Calculated properties

## amorphous In-Ga-Zn oxide (In:Ga:Zn = 2:3:1), O atom (bonded to 2 In, 1 Ga and 1 Zn; to 1 In, 2 Ga and 1 Zn without the defect; 1.94 Å from the defect) at an O vacancy (charge +2; the missing O was bonded to 2 In and 1 Ga; nearest metals In at 1.7 Å, Ga at 2.1 Å, In at 2.5 Å, Ga at 2.8 Å and Zn at 3.0 Å)
LAK on r²SCAN geometries results
remark: such values missed their lab check; a learned potential made the glass; includes a lasting rearrangement of the glass
quadrupole coupling C_Q of ¹⁷O: 3.75 MHz

## polar orthorhombic HfO2 (space group #29), carbon-carbon pair (C_{O}–C_{O}), charge +1, at a 4-fold site of O, C1 symmetry, local vibrational mode: the only one, mainly a stretch of C-C
r2SCAN results
share of the mode's kinetic energy (on one of the defect's two C): 0.50
share of the mode's kinetic energy (on the other of the defect's two C): 0.50